Q: What does PBEsol give for Al3Ca2 [Fdd2] (remark: without LO-TO splitting)?
A: The ω_max(Γ) is 354 cm^-1.

Q: What does SevenNet-0 (machine-learned potential) give for CuCdOS [P4/nmm] (-0.75% biaxial strain in the (100) plane) (remark: without LO-TO splitting)?
A: The ω_max(Γ) is 521 cm^-1.